Computed values

hybrid DFT (HSE06) gives a Ta atom occupying a Sn lattice site paired with a Zn atom occupying a Sn lattice site in cassiterite (SnO₂) (charge 0, spin 1/2, about Cs symmetry, nucleus: Sn with 6 O at 2.00 to 2.17 Å, 2.17 Å from the atom with the most spin) (remark: the isotropic part lacks core polarization) an isotropic component of the tin-119 hyperfine tensor of 116 MHz and an A_dip(¹¹⁹Sn) (A∥ = A_iso + 2A_dip) of 6.25 MHz.